DFT results

- 4H-SiC (P63mc), B on Si's site next to S on C's site, 4H polytype, charge +1, Cs symmetry: DFT-r2SCAN mean distance from B to 3 C neighbours (for the defect's B) 1.689 Å, net spin moment 0 μB